Crystal	Space group	System	Theory	Remark	Result
cubic MoV3	Fm-3m	neutral v_V (next to 8 V), calculated in a cell of 32 atoms	DFT-LDA	-	mean density of states in a window of roughly ±0.4 eV centred on E_F 1.367 states/eV per atom
MgAl2GeN4	I-42m	(100) surface, 6.8 Å film	r2SCAN meta-GGA	-	electron affinity χ 5.93 eV
monoclinic ZnCdMgSe2S	C2	-	r2SCAN meta-GGA	doubtful: it includes the strain energy of another functional's geometry	E_form -1.05 eV atom⁻¹
Ba4GeBr4	C2/m	(110) surface, 13.5 Å film	HISS+SOC	-	computed minimum vertical band gap 1.063 eV
trigonal Fe5Ge	P-3m1	neutral V_Ge, in the iron-rich limit, using a cell of 36 atoms	DFT (PBEsol)	-	E_f 2.34 eV
YCuS2	P21/c	-	TPSSh	-	computed widest band gap in the vicinity of the Fermi level 1.974 eV; computed energy gap between occupied and unoccupied states 1.974 eV
RuRh2Co	R-3m	(11-20) surface, 7.9 Å film	DFT (PBEsol)	-	γ_surf 2.87 J m-2
(001) VLuO3 perovskite surface	-	5.1 Å thick film	r2SCAN meta-GGA	-	total magnetic moment per atom 0.40 Bohr magnetons per atom
Hg2ZnS3	Cmc21	(100) surface, 18.1 Å film	PBEsol+SOC	-	electron affinity χ 4.94 eV
TaHfS2Se2	-	two-dimensional (2D) nanosheet	HSE06 hybrid DFT	doubtful	work function Φ 4.87 eV
tetragonal MnKCl3	I4/mcm	O_Cl (2-fold site), 1 of 24 replaced	PBEsol0	-	computed widest band gap in the vicinity of the Fermi level 3.271 eV; computed energy gap between occupied and unoccupied states 3.271 eV; total magnetic moment per cell 1 Bohr magnetons; maximum site-projected spin moment 4.531 Bohr magnetons
cubic Ga2IrCr	Fm-3m	Si_Ga, 1 of 16 replaced	PET-OMat-S (machine-learned potential)	-	ΔE_sub 0.00 eV
LiSr2Fe2N3	C2/c	In substituting for Fe, 1 in 8	r2SCAN meta-GGA	-	ΔE_sub 2.35 eV
Ag7Al3	P1	neutral Al vacancy (site 1 of 3), 30-atom cell	DFT (PBEsol)	-	mean density of states in a window of roughly ±0.4 eV centred on E_F 0.291 states/eV per atom
Rh2Ta	-	(001) surface slab, thickness of about 12 Å, with substitution of the outermost Rh by Co	r2SCAN meta-GGA	-	mean density of states in a window of roughly ±0.2 eV centred on E_F 0.591 states/eV per atom
Na2KP	-	(110) surface slab, ~8 Å thick, indexed on the ordered crystal's axes, outermost Na replaced by Li	DFT (PBEsol)	-	ionization energy 3.23 eV